Calculated properties

According to r2SCAN meta-GGA, WRu4Al3 [I4/mmm, #139] has a mean W Bader volume of 13.4 Å^3, a mean Ru Bader volume of 20.2 Å^3 and a mean Al Bader volume of 5.1 Å^3.
At the r2SCAN meta-GGA level, AgGaAl [C2/m, #12] shows a mean Ag Bader volume of 20.0 Å^3, a mean Ga Bader volume of 19.5 Å^3 and a mean Al Bader volume of 12.4 Å^3.
At the r2SCAN meta-GGA level, CuAgAu4 [C2/m, #12] shows a mean Cu Bader volume of 11.8 Å^3, a mean Ag Bader volume of 15.2 Å^3 and a mean Au Bader volume of 18.1 Å^3.
According to r2SCAN meta-GGA, CrTa6C3S6 [C2/m, #12] has a mean Cr Bader volume of 10.2 Å^3, a mean Ta Bader volume of 11.6 Å^3, a mean C Bader volume of 11.8 Å^3 and a mean S Bader volume of 21.6 Å^3.
At the r²SCAN+rVV10 level, RbK2SeF [P4/mmm, #123] shows a mean Rb Bader volume of 26.3 Å^3, a mean K Bader volume of 21.4 Å^3, a mean Se Bader volume of 52.8 Å^3 and a mean F Bader volume of 15.1 Å^3.
According to r2SCAN meta-GGA, Fr4Pa3Si4O17 [C2/m] has a mean Fr Bader volume of 39.6 Å^3, a mean Pa Bader volume of 16.7 Å^3, a mean Si Bader volume of 2.8 Å^3 and a mean O Bader volume of 17.2 Å^3.
At the r2SCAN meta-GGA level, MnTi4S8 [C2/m] shows a mean Mn Bader volume of 10.8 Å^3, a mean Ti Bader volume of 8.9 Å^3 and a mean S Bader volume of 24.5 Å^3.
According to r2SCAN meta-GGA, SrNi2Ir [Pmmn] has a mean Sr Bader volume of 20.1 Å^3, a mean Ni Bader volume of 15.7 Å^3 and a mean Ir Bader volume of 26.4 Å^3.
At the r²SCAN+rVV10 level, C11H8ClN5O7 [P-1] shows a mean C Bader volume of 9.3 Å^3, a mean H Bader volume of 4.2 Å^3, a mean O Bader volume of 15.6 Å^3, a mean N Bader volume of 9.8 Å^3 and a mean Cl Bader volume of 27.7 Å^3.
At the r2SCAN meta-GGA level, V6Mo5Rh [Immm] shows a mean V Bader volume of 10.5 Å^3, a mean Mo Bader volume of 17.5 Å^3 and a mean Rh Bader volume of 19.1 Å^3.
According to r2SCAN meta-GGA, SrCaPtAu [Amm2] has a mean Sr Bader volume of 19.2 Å^3, a mean Ca Bader volume of 14.9 Å^3, a mean Pt Bader volume of 35.6 Å^3 and a mean Au Bader volume of 33.7 Å^3.
At the r2SCAN meta-GGA level, Pt12ZnIn3 [P4/mmm, #123] shows a mean Pt Bader volume of 17.1 Å^3, a mean Zn Bader volume of 9.8 Å^3 and a mean In Bader volume of 12.7 Å^3.
At the r²SCAN+rVV10 level, Tl3Ba2NpS6 [C2/m, #12] shows a mean Tl Bader volume of 32.5 Å^3, a mean Ba Bader volume of 27.3 Å^3, a mean Np Bader volume of 18.4 Å^3 and a mean S Bader volume of 30.9 Å^3.
At the r²SCAN+rVV10 level, Rb3PaGe2Se6 [C2/m] shows a mean Rb Bader volume of 28.2 Å^3, a mean Pa Bader volume of 20.4 Å^3, a mean Ge Bader volume of 19.0 Å^3 and a mean Se Bader volume of 35.1 Å^3.
According to r2SCAN meta-GGA, Zr8FeIr3 [C222, #21] has a mean Zr Bader volume of 17.6 Å^3, a mean Fe Bader volume of 20.3 Å^3 and a mean Ir Bader volume of 26.7 Å^3.
According to r2SCAN meta-GGA, BaFeRhAs2 [I-4m2] has a mean Ba Bader volume of 26.5 Å^3, a mean Fe Bader volume of 12.9 Å^3, a mean Rh Bader volume of 19.5 Å^3 and a mean As Bader volume of 24.1 Å^3.
According to r2SCAN meta-GGA, LaPdPtGa [P-6m2, #187] has a mean La Bader volume of 21.5 Å^3, a mean Pd Bader volume of 20.8 Å^3, a mean Pt Bader volume of 24.2 Å^3 and a mean Ga Bader volume of 16.0 Å^3.
At the r2SCAN meta-GGA level, TaNb15 [Cmmm] shows a mean Ta Bader volume of 19.4 Å^3 and a mean Nb Bader volume of 17.9 Å^3.
According to r2SCAN meta-GGA, Cd6TiO8 [Fm-3m] has a mean Cd Bader volume of 14.5 Å^3, a mean Ti Bader volume of 6.8 Å^3 and a mean O Bader volume of 13.3 Å^3.
According to r2SCAN meta-GGA, Mn4Co3Pt [Pmmm, #47] has a mean Mn Bader volume of 10.5 Å^3, a mean Co Bader volume of 12.9 Å^3 and a mean Pt Bader volume of 18.8 Å^3.
According to r2SCAN meta-GGA, Hf2Fe5SiB2 [P4/mbm] has a mean Hf Bader volume of 11.8 Å^3, a mean Fe Bader volume of 11.5 Å^3, a mean Si Bader volume of 13.9 Å^3 and a mean B Bader volume of 8.8 Å^3.
According to r2SCAN meta-GGA, PdAgAl2 [Fm-3m, #225] has a mean Pd Bader volume of 23.3 Å^3, a mean Ag Bader volume of 20.5 Å^3 and a mean Al Bader volume of 8.1 Å^3.
At the r2SCAN meta-GGA level, Mn5Pt6Ga [Immm] shows a mean Mn Bader volume of 10.2 Å^3, a mean Pt Bader volume of 19.1 Å^3 and a mean Ga Bader volume of 10.9 Å^3.
According to r2SCAN meta-GGA, HfCoP [Pnma] has a mean Hf Bader volume of 12.4 Å^3, a mean Co Bader volume of 11.6 Å^3 and a mean P Bader volume of 16.2 Å^3.